Simulation summary

We ran DFT-HSE06 on B replacing Si complexed with H at an interstitial site in α-quartz SiO2 (space group P3_221) (charge +1, spin 1/2, about C1 symmetry, nucleus: O with 1 B at 1.48 Å and 1 Si at 1.71 Å, with the most spin) (remark: HSE06, which gave the structure, may spread the hole too far) and found that its p-projected spin magnetization within the atom's PAW sphere is 0.506 electrons.